PBEsol on r²SCAN+rVV10 geometries run on Pca2_1 ZrO2 (011) slab in vacuum (8 cation layers), polar axis along c, 1 HF adsorbed on each surface per 38 Å² cell (remark: not checked against measurements; includes the effect of the field from its faces' net charge; it may have no barrier to the lower form; rough, as the bare film leaves this phase; only metastable) finished: adsorption energy per HF relative to the bare film (negative if favorable) = -1.396 eV
r²SCAN+rVV10 run on Pca2_1 Hf0.5Zr0.5O2 (111) slab in vacuum (5 cation layers), c-axis polarization, alternating hafnium and zirconium planes, H2O uptake of 3 per 45 Å² per side (remark: this method missed its lab check; includes the effect of the field from its faces' net charge) finished: adsorption energy per H2O relative to the bare film (negative if favorable) = -1.437 eV
one-shot HSE06 on r²SCAN+rVV10 orbitals and geometries run on a free-standing (011) film of 8 cation layers cut from polar orthorhombic (Pca21) HfO2, polar axis c, with 1 × (NH2⁻ added on the positive face and H⁺ added on the negative face) per 37 Å² cell (remark: not checked against measurements; rough, as the bare film leaves this phase) finished: ΔE per surface charge pair added by NH3 uptake, vs. the bare slab (negative if favorable) = -0.263 eV